Calculated properties

formula & system & functional & remark & quadrupole coupling C_Q of ¹¹⁵In [MHz] \\
\hline
a-InGaZnO4 (cooling rate 270 K/ps) & In atom (bonded to 5 O and 1 H; to 6 O without the defect; 2.04 Å from the defect) at an O vacancy holding one H (charge +1; as H on metal; the missing O was bonded to 2 In and 2 Zn; nearest metals Zn at 1.7 Å, Zn at 2.0 Å, In at 2.1 Å, In at 3.0 Å and In at 3.5 Å) & LAK on r²SCAN geometries & such values missed their lab check, which had only other elements; a learned potential made the glass & 262 \\